First-principles data

Compound	Space group	System	Functional	Remark	Result
Al2Se5	C2/m, no. 12	-3% uniaxial strain parallel to [010]	DFT-LDA	-	energy difference ΔE with respect to the unstrained lattice 6.675 meV/atom; uniaxial stress (tension positive) -3.065 GPa
CuCd2GaSe4	I-4, no. 82	-3.6% biaxial (110) strain at constant perpendicular cell length	r2SCAN meta-GGA	-	energy difference ΔE with respect to the unstrained lattice 29.40 meV/atom; average in-plane normal stress (+ tensile, − compressive) -5.615 GPa
NaGeO6I	P312, no. 149	biaxial ε∥ = -3%, (0001) plane	PET-OMat-S (machine-learned potential)	-	energy difference ΔE with respect to the unstrained lattice 22.85 meV/atom; average in-plane normal stress (+ tensile, − compressive) -9.559 GPa
VBiO5	C2/c, no. 15	biaxial ε∥ = +1.5%, (001) plane	GGA-PBEsol	-	energy difference ΔE with respect to the unstrained lattice 1.709 meV/atom; average in-plane normal stress (+ tensile, − compressive) 1.151 GPa
Au3Cu5	Cmmm, no. 65	+2.4% biaxial (001) strain at constant perpendicular cell length	MACE-MPA-0 (machine-learned potential)	-	energy difference ΔE with respect to the unstrained lattice 13.37 meV/atom; average in-plane normal stress (+ tensile, − compressive) 5.768 GPa
Pt2SSe	P-4m2	-2% uniaxial strain along [110]	GGA-PBEsol	-	energy difference ΔE with respect to the unstrained lattice 0.872 meV/atom; uniaxial stress (tension positive) -0.631 GPa
CdSnSiO5	C2/c	-2.4% uniaxial strain along [001], other dimensions held	r2SCAN meta-GGA	-	energy difference ΔE with respect to the unstrained lattice 4.913 meV/atom; uniaxial stress (tension positive) -5.489 GPa
hcp aluminum	-	+1.6% uniaxial strain parallel to [0001]	vdW-DF3-opt1	doubtful	energy difference ΔE with respect to the unstrained lattice 0.908 meV/atom
SiGe	P4322, no. 95	+2.4% uniaxial deformation along [001], cell otherwise fixed	PET-OMAD-S (machine-learned potential)	-	energy difference ΔE with respect to the unstrained lattice 4.585 meV/atom; uniaxial stress (tension positive) 2.852 GPa
chalcopyrite zinc tin phosphide	-	-0.8% uniaxial strain parallel to [001]	PET-OMat-S (machine-learned potential)	-	energy difference ΔE with respect to the unstrained lattice 0.289 meV/atom; uniaxial stress (tension positive) -0.521 GPa
InCl2Br	C2/m	+4.5% shear strain between [010] and [001]	PET-OMat-S+D3(BJ) (machine-learned potential)	-	energy difference ΔE with respect to the unstrained lattice 1.338 meV/atom; shear stress 0.329 GPa
Hf3TiPd2	P4mm	-2.4% biaxial strain in the (001) plane	HSE06 hybrid DFT	doubtful	energy difference ΔE with respect to the unstrained lattice 8.580 meV/atom
Rb2TeO2F4	I4/m, no. 87	-2.4% uniaxial strain parallel to [001]	SevenNet-l3i5 (machine-learned potential)	-	energy difference ΔE with respect to the unstrained lattice 0.667 meV/atom; uniaxial stress (tension positive) -0.420 GPa
ilmenite-type zinc metasilicate	R-3, no. 148	-0.75% uniaxial strain parallel to [1-100]	MS1	-	energy difference ΔE with respect to the unstrained lattice 0.419 meV/atom; uniaxial stress (tension positive) -1.929 GPa
CuInSiS4	I-4, no. 82	+1% biaxial (001) strain at constant perpendicular cell length	r2SCAN+D4	-	energy difference ΔE with respect to the unstrained lattice 1.306 meV/atom; average in-plane normal stress (+ tensile, − compressive) 0.955 GPa
Tl2Pb2S3	C2/m, no. 12	biaxial ε∥ = -2%, (001) plane	r2SCAN+rVV10+SOC	-	energy difference ΔE with respect to the unstrained lattice 5.050 meV/atom; average in-plane normal stress (+ tensile, − compressive) -1.476 GPa
K2Tl3InBr6	C2, no. 5	biaxial ε∥ = +1.5%, (001) plane	r2SCAN meta-GGA	-	energy difference ΔE with respect to the unstrained lattice 0.794 meV/atom; average in-plane normal stress (+ tensile, − compressive) 0.229 GPa
AgTlGeF6	P312, no. 149	biaxial ε∥ = -3%, (0001) plane	r2SCAN meta-GGA	-	energy difference ΔE with respect to the unstrained lattice 6.771 meV/atom; average in-plane normal stress (+ tensile, − compressive) -1.991 GPa
15R-silicon carbide	-	+1.6% biaxial (11-20) strain at constant perpendicular cell length	r2SCAN+D3(BJ)	-	energy difference ΔE with respect to the unstrained lattice 9.696 meV/atom; average in-plane normal stress (+ tensile, − compressive) 9.195 GPa
RbY2InS4	P-6m2, no. 187	biaxial ε∥ = +2%, (11-20) plane	GGA-PBEsol	-	energy difference ΔE with respect to the unstrained lattice 5.896 meV/atom; average in-plane normal stress (+ tensile, − compressive) 1.822 GPa
CsAgSnCl6	P312, no. 149	shear strain of +2.25% between the [11-20] and [1-100] directions	GGA-PBEsol	-	energy difference ΔE with respect to the unstrained lattice 0.224 meV/atom; shear stress 0.095 GPa
CdPb2S3	Immm, no. 71	biaxial ε∥ = -1.6%, (001) plane	WC	-	energy difference ΔE with respect to the unstrained lattice 4.720 meV/atom; average in-plane normal stress (+ tensile, − compressive) -1.995 GPa
MoSi2-type Au2Al	-	biaxial ε∥ = +0.5%, (001) plane	EAM (force field)	-	energy difference ΔE with respect to the unstrained lattice 0.192 meV/atom; average in-plane normal stress (+ tensile, − compressive) 0.361 GPa
anhydrite (calcium sulphate)	-	+1.6% uniaxial deformation along [100], cell otherwise fixed	PET-OMat-S (machine-learned potential)	-	energy difference ΔE with respect to the unstrained lattice 1.068 meV/atom; uniaxial stress (tension positive) 1.580 GPa
CrGe (chromium monogermanide)	P213, no. 198	+1.5% biaxial (001) strain at constant perpendicular cell length	MACE-MPA-0 (machine-learned potential)	-	energy difference ΔE with respect to the unstrained lattice 6.167 meV/atom; average in-plane normal stress (+ tensile, − compressive) 4.625 GPa
GaBP2	R3m	+1.5% biaxial strain in the (10-10) plane, other dimensions held	GGA-PBEsol	-	energy difference ΔE with respect to the unstrained lattice 5.926 meV/atom; average in-plane normal stress (+ tensile, − compressive) 4.159 GPa
inverse perovskite Sr3PbO	-	biaxial ε∥ = -1%, (110) plane	r2SCAN+rVV10	-	energy difference ΔE with respect to the unstrained lattice 1.887 meV/atom; average in-plane normal stress (+ tensile, − compressive) -1.151 GPa
Rb2PdOSe	Imm2	+1.8% shear strain between [010] and [001]	BLYP	-	energy difference ΔE with respect to the unstrained lattice 0.079 meV/atom; shear stress 0.065 GPa
Ga2Al2As3Sb	C2, no. 5	biaxial ε∥ = -3%, (001) plane	r2SCAN+rVV10	-	energy difference ΔE with respect to the unstrained lattice 18.82 meV/atom; average in-plane normal stress (+ tensile, − compressive) -4.287 GPa
VIr2Zn	P4/mmm, no. 123	biaxial ε∥ = -1%, (001) plane	PET-OMat-S (machine-learned potential)	-	energy difference ΔE with respect to the unstrained lattice 2.498 meV/atom; average in-plane normal stress (+ tensile, − compressive) -2.919 GPa
AgGaSe2 (silver gallium diselenide)	P-4m2, no. 115	+1.6% uniaxial strain parallel to [110]	PET-OMat-S (machine-learned potential)	-	energy difference ΔE with respect to the unstrained lattice 0.585 meV/atom; uniaxial stress (tension positive) 0.466 GPa
CdZnS2	P-4m2, no. 115	+0.8% uniaxial strain parallel to [001]	GGA-PBEsol	-	energy difference ΔE with respect to the unstrained lattice 0.152 meV/atom; uniaxial stress (tension positive) 0.345 GPa